Simulation summary

With DFT (r2SCAN), we obtain for a single calcium impurity atom in HfTa₅C₅ (hafnium tantalum carbide) (C2/m) a solution energy of Ca of 1.02 eV, a solution enthalpy ΔH_sol of Ca at the solid solubility limit of 1.02 eV and a Ca impurity relaxation volume Ω_rel of 7.4 Å³.
With DFT (r2SCAN), we obtain for a dilute Ca solute in Al2Ti5N3 (R-3m) a solution energy of Ca of 1.72 eV, a solution enthalpy ΔH_sol of Ca at the solid solubility limit of 2.00 eV and a Ca impurity relaxation volume Ω_rel of 8.5 Å³.
With DFT (r2SCAN), we obtain for a dilute Ca solute in NiIr3 (I4/mmm) a solution energy of Ca of 1.14 eV, a solution enthalpy ΔH_sol of Ca at the solid solubility limit of 2.77 eV and a Ca impurity relaxation volume Ω_rel of 7.6 Å³.
With DFT (r2SCAN), we obtain for a single calcium impurity atom in Co₃Ir₇ intermetallic (C2/m) a solution energy of Ca of 1.04 eV, a solution enthalpy ΔH_sol of Ca at the solid solubility limit of 2.68 eV and a Ca impurity relaxation volume Ω_rel of 10.5 Å³.
With DFT (r2SCAN), we obtain for a single calcium impurity atom in Hf₆C₅N (C2/m) a solution energy of Ca of 1.19 eV, a solution enthalpy ΔH_sol of Ca at the solid solubility limit of 1.94 eV and a Ca impurity relaxation volume Ω_rel of 5.1 Å³.